formula  space group  functional  computed excess of the least direct gap over the band gap in mBJ [eV]
zinc-blende ZnS  F-43m  mBJ  0.00